Simulation summary

formula  case  method  H–Zr distance to the 2nd nearest Zr atom [angstrom]  k_stretch(H–Zr) for the 2nd closest Zr atom to H [eV/Å²]  distance between H and its 3rd closest Zr neighbor [angstrom]  H–Zr stretching force constant for the 3rd nearest Zr atom [eV/Å²]
monoclinic ZrO2  hydrogen replacing oxygen (H_O), 3-fold O site, q = +1  HSE  2.18  0.2  2.20  0.3